Calculated properties

crystal; symmetry; theory; mean atomic volume [Å³ per atom]
orthorhombic Sc2RhCu; Pmma; r2SCAN; 16.8